Formula, Space group, Functional, Log moment slope with log volume, Hydrostatic bulk modulus [GPa]
NbFe8Al3, P3m1, r2SCAN meta-GGA, 1.39, 134
Ti2TaPd3, Cmmm, r2SCAN meta-GGA, 3.50, 178